gaseous C4H2, name: butadiyne by ωB97X-D3(BJ) => C–H bond length 1.066 angstrom, shortest C–C bond 1.200 angstrom, maximum C-C bond length 1.383 angstrom
gaseous CH3CF2CH3, name: 2,2-difluoropropane by ωB97X-D3(BJ) => C–H bond length 1.091 angstrom, d(C–C) 1.510 angstrom, C–F bond length 1.378 angstrom
gaseous CH2=NH, name: methanimine by ωB97X-D3(BJ) => C–H bond length 1.096 angstrom, distance between C and N 1.263 angstrom, N–H bond length 1.021 angstrom
gaseous n-C6H14, name: hexane by ωB97X-D3(BJ) => C–H bond length 1.103 angstrom, d(C–C) 1.528 angstrom
gaseous CF2=CFCH=CH2⁺, doublet, cation of: 1,1,2-trifluoro-1,3-butadiene by ωB97X-D3(BJ) => C–H bond length 1.084 angstrom, shortest C–C bond 1.366 angstrom, maximum C-C bond length 1.405 angstrom, smallest carbon-fluorine bond distance 1.274 angstrom, longest C–F bond length 1.307 angstrom
gaseous OtBu, name: tert-butoxyl radical by ωB97X-D3(BJ) => C–H bond length 1.101 angstrom, shortest C–C bond 1.535 angstrom, maximum C-C bond length 1.549 angstrom, C–O bond length 1.388 angstrom
gaseous OCH3⁻, singlet, anion of: methoxy radical by ωB97X-D3(BJ) => C–H bond length 1.134 angstrom, distance between C and O 1.340 angstrom